wurtzite beryllium oxide in P63mc, no. 186, uniaxial [0001] strain of -0.8% by DFT-PBEsol → strain energy 0.680 meV/atom, uniaxial stress (tension positive) -3.594 GPa